First-principles data

According to r²SCAN, the hexagonal ZrMn6Ge6(0001) surface (No. 191) (Ge-terminated, with 3 Mn beneath) has a WF of 4.7 eV.
According to r²SCAN, the (110) surface of Hf5Te4 (I4/m) (ending in Te over Hf) has a WF of 3.5 eV.